| crystal | symmetry | method | energy above competing phases [meV/atom] |
|---|---|---|---|
| CaY2CF4 | No. 166 | r2SCAN meta-GGA | 11 |